{"compound": "adsorbate-free TiN(100) paired with non-crystalline SiO2 bearing 4.1 OH per square nanometre", "system": "initial uptake of tetrakis(dimethylamido)molybdenum after the inhibitor acetylacetone (enol) (100 Pa; a full layer wherever it stays), precursor pressure at the surface 10 Pa", "method": "transition-state theory on r2SCAN+rVV10 (no better than guessing on published processes)", "remark": "this method missed its lab check on sticking probabilities; first steps on ideal surfaces, not a film's selectivity; one patch of a glass that a learned potential made; the slab has a lower form; this approach missed its lab check on selectivity; uptake on SiO2 may be too high; uptake on TiN(100) may be too low", "log10 of the uptake rate ratio, TiN(100) versus SiO2, 150 °C": -46.9, "log10 of the uptake rate ratio, TiN(100) versus SiO2, 250 °C": -40.0, "log10 of the uptake rate ratio, TiN(100) versus SiO2, 350 °C": -35.3}